ordered Hf0.5Zr0.5NbO4 [Pmm2, no. 25], (001) in-plane biaxial strain of -1%; DFT-PBEsol; lattice constant a: 3.517 Å; lattice constant b: 7.012 Å; lattice constant c: 5.096 Å; density: 7.710 g/cm³; mean distance to the nearest neighbour: 2.037 Å; shortest distance from Nb to its first shell of neighbours: 2.005 Å
B8CrFe [P2/m, no. 10], uniaxial strain ε = -1.5% along [100]; DFT-PBEsol; lattice constant a: 4.506 Å; lattice constant b: 2.935 Å; lattice constant c: 5.352 Å; density: 4.560 g/cm³; mean distance to the nearest neighbour: 1.771 Å; shortest distance from Cr to its first shell of neighbours: 2.014 Å
F6HgPb2 [I4/mmm, no. 139]; DFT-PBEsol; lattice constant a: 4.525 Å; lattice constant c: 14.07 Å; density: 8.405 g/cm³; mean distance to the nearest neighbour: 2.321 Å
EuMnSiO4 [P212121]; PBE+U; lattice constant a: 5.716 Å; lattice constant b: 6.445 Å; lattice constant c: 10.76 Å
Mg2Gd2AlSi4 [Cmce]; PBE+U; lattice constant a: 5.832 Å; lattice constant b: 15.58 Å; lattice constant c: 7.793 Å
Ta4AlSiC2 [Pm], at 20 GPa; DFT-PBEsol; lattice constant a: 4.642 Å; lattice constant b: 2.991 Å; lattice constant c: 7.377 Å; density: 13.15 g/cm³; mean distance to the nearest neighbour: 2.168 Å; mean distance from the Ta site to its first shell of neighbours: 2.176 Å
Al3B5N8 [Imm2, no. 44], at 4.5 GPa; rev-vdW-DF2; lattice constant a: 2.688 Å; lattice constant b: 22.76 Å; lattice constant c: 4.839 Å; density: 2.771 g/cm³; mean distance to the nearest neighbour: 1.518 Å; shortest distance from N to its first shell of neighbours: 1.364 Å
Nb2TiVS8 [Cm]; DFT-PBEsol; lattice constant a: 14.30 Å; lattice constant b: 4.798 Å; lattice constant c: 7.630 Å; density: 3.621 g/cm³; mean distance to the nearest neighbour: 2.309 Å; β of the conventional cell: 108.6 °
Ag3In2Sn2 [C2/m, no. 12]; DFT-PBE; lattice constant a: 5.841 Å; lattice constant b: 3.431 Å; lattice constant c: 15.98 Å; density: 8.268 g/cm³; mean distance to the nearest neighbour: 2.953 Å; β of the conventional cell: 97.45 °
Co2RuSi3V3 [Imm2, no. 44], (001) in-plane biaxial strain of -2.4%; DFT-PBEsol; lattice constant a: 3.772 Å; lattice constant b: 11.63 Å; lattice constant c: 5.558 Å; density: 6.211 g/cm³; mean distance to the nearest neighbour: 2.316 Å; shortest distance from Ru to its first shell of neighbours: 2.311 Å
Ca3O4Zn [Imm2, no. 44]; DFT (r2SCAN); lattice constant a: 3.837 Å; lattice constant b: 9.458 Å; lattice constant c: 6.713 Å; density: 3.403 g/cm³; mean distance to the nearest neighbour: 2.169 Å
NiO3Y [Pnma, no. 62]; PBE+U; lattice constant a: 5.603 Å; lattice constant b: 7.488 Å; lattice constant c: 5.222 Å